{"formula": "Zn7CaO8", "sg": "P3m1", "xc": "DFT-HSE06", "calculated band gap [eV]": 2.77}
{"formula": "Be4MgSSe4", "sg": "R3m", "case": "+3% biaxial strain in (10-10), no Poisson relaxation", "xc": "DFT-HSE06", "calculated band gap [eV]": 3.05}
{"formula": "Sn2GaAu2", "sg": "Cmc21", "case": "+2.4% uniaxial strain parallel to [010]", "xc": "HSE12s", "calculated band gap [eV]": 0.00}
{"formula": "antifluorite SnK2Cl6", "xc": "WC", "calculated band gap [eV]": 2.38}